Computed values

1. Sn2Ge3Si3 (space group P1), neutral Si-site vacancy (VSi) (site 1 of 3), 32-site supercell, all Δμ = 0 relative to the elemental phases: PET-OMat-S (machine-learned potential) energy of formation 1.45 eV